DFT results

With PBE, we obtain for monoclinic W2VCN2 in Cm, no. 8 ((010) biaxial strain, ε = -3%) an electronic density of states near the Fermi level (within about 0.2 eV) of 0.311 states/eV per atom, a ΔE vs. the undeformed cell of 50.02 meV atom⁻¹ and a mean biaxial stress (tension positive) of -28.44 GPa.
Calculations on cubic Ga6La in Pm-3m, no. 221 with PBEsol (remark: doubtful: the cell is unstable against strain in DFT) yield a C11 of 107.4 GPa, a C12 of 14.36 GPa and a C44 of -22.85 GPa.
With PBEsol, we obtain for hexagonal ordered Ta0.5Nb0.5C in P-6m2, no. 187 (at 5 GPa) an electronic density of states near the Fermi level (within about 0.2 eV) of 0.433 states/eV per atom and a mean magnitude of the group velocity on the Fermi surface of 6.112 10⁵ m/s.
Calculations on orthorhombic HgPbO2 in Pmma, no. 51 (in the unit cell of PbCdO2) with vdW-DF-cx (remark: doubtful: it relaxed to a cell whose proportions differ from the given one's by over 8%) yield a calculated bandgap energy of 0.00 eV.
With GW (G₀W₀@PBE), we obtain for orthorhombic SnOsS in Pmn2_1, no. 31 a calculated bandgap energy of 0.80 eV.
With PBE, we obtain for ZrTiPt2Si4 in Pm a mean atomic volume of 15.3 A^3/atom.
Calculations on ZrTaN2 in P-3m1 with PET-OMat-S (machine-learned potential) yield a bulk modulus B_0 of 261 GPa.
Calculations on cubic LaB6 in Pm-3m, no. 221 with optB88-vdW yield an electronic density of states near the Fermi level (within about 0.2 eV) of 0.122 states/eV per atom.